Computed values

crystal & symmetry & method & remark & hole effective mass m_h* harmonically averaged over directions [m0] \\
\hline
In3GaAl2As6 & Pmm2 & mBEEF & - & 0.136 \\
TeSe5 & C2 & TASK & - & 0.210 \\
Y3GaAl2N6 & P3m1 & PBEsol & doubtful & 2.159 \\
In2SSe2 & Cc & r2SCAN & - & 0.603 \\